compound  space group  method  refractive index at long wavelengths  electronic permittivity  refractive index at 589 nm  birefringence at long wavelengths  birefringence at 589 nm  Abbe number
Yb2CoFeO6  C2/m  r2SCAN+U shifted to the HSE06 gap  2.21  4.87  2.29  0.046  0.073  18